compound	space group	theory	remark	energy relative to the Pbca structure [meV/atom]
hexagonal WO3	#191	r2SCAN	doubtful	35.00
rutile TiO2	P42/mnm	LDA	-	9.76